Compound	Space group	System	Functional	Theoretical E_g^dir [eV]	E_strain [meV per atom]	σ_uniaxial (tensile > 0) [GPa]
rhombohedral Mg2Pb2SnS5	#160	-2.4% uniaxial strain along [0001]	HSE06	1.073	3.236	-1.872